ordered Cd<sub>0.5</sub>Zn<sub>0.5</sub>SiAs<sub>2</sub> in I-4, tetragonal by HSE06 with spin-orbit coupling → ΔE<sub>g</sub> (smallest vertical gap minus band gap, HSE06 with SOC) 0.00 eV, E<sub>g</sub>(HSE06) − E<sub>g</sub>(HSE06+SOC) 0.07 eV